We ran r2SCAN on PdSnSe (space group Pca21, No. 29) and found that its states at the Fermi level per eV per atom of its element (Pd 4d) is 0.030, its states at the Fermi level per eV per atom of its element (Sn 5s) is 0.009, its states at the Fermi level per eV per atom of its element (Sn 5p) is 0.035 and its states at the Fermi level per eV per atom of its element (Se 4p) is 0.063.

We ran r2SCAN on Ta2Mn (space group Cmcm) and found that its mean Bader basin volume (Ta) is 16.0 Å³ and its mean Bader basin volume (Mn) is 14.4 Å³.